{"formula": "Cs2(N3)Br", "sg": "I4/mmm", "xc": "r2SCAN+rVV10", "cell volume per atom [Å³/atom]": 27}
{"formula": "Sr₇LaFeNb₁₅O₄₈", "sg": "P1, triclinic", "xc": "r²SCAN", "cell volume per atom [Å³/atom]": 13}